{"formula": "the gas-phase reaction Zn(iPrCp)2 → Zn(iPrCp) + iPrCp", "xc": "CCSD(T)//PBE0-D3(BJ)", "remark": "not checked against measurements", "bond dissociation enthalpy, ΔH_298 [kJ/mol]": 266.1}
{"formula": "gas-phase reaction LaCl2(NHMe) → LaCl2 + NHMe", "xc": "ωB97M(2)//PBE0-D3(BJ)", "remark": "not checked against measurements", "bond dissociation enthalpy, ΔH_298 [kJ/mol]": 386.2}
{"formula": "the gas-phase reaction LaCp3(PMe3) → LaCp3 + PMe3", "xc": "ωB97M-V//PBE0-D3(BJ)", "remark": "not checked against measurements", "bond dissociation enthalpy, ΔH_298 [kJ/mol]": 88.1, "Gibbs free energy change of the reaction at 298 K and 1 bar [kJ/mol]": 38, "Gibbs free energy change of the reaction at 500 K and 1 bar [kJ/mol]": 1, "Gibbs free energy change of the reaction at 700 K and 1 bar [kJ/mol]": -35}
{"formula": "gas-phase reaction CI2 → CI + I", "xc": "ωB97M-V//PBE0-D3(BJ)", "bond dissociation enthalpy, ΔH_298 [kJ/mol]": 184.0, "Gibbs free energy change of the reaction at 298 K and 1 bar [kJ/mol]": 150, "Gibbs free energy change of the reaction at 500 K and 1 bar [kJ/mol]": 126, "Gibbs free energy change of the reaction at 700 K and 1 bar [kJ/mol]": 102}